First-principles data

With DFT-r2SCAN, we obtain for a neutral missing Cu atom in Sm2Pd5Cu5 (Cmmm) (Cu-rich chemical potentials) an energy of formation of 0.86 eV.

With DFT-r2SCAN, we obtain for a neutral missing O atom in PbFCl-type ZrOS (O-rich chemical potentials) an energy of formation of 4.81 eV.

With DFT-r2SCAN, we obtain for a neutral missing Si atom in LiBiSiO4 (Pnma) (Si-rich chemical potentials) an energy of formation of 10.76 eV.

With DFT-r2SCAN, we obtain for a neutral missing N atom in ScNbN2 (Pnma) (N-rich chemical potentials) an energy of formation of 3.08 eV.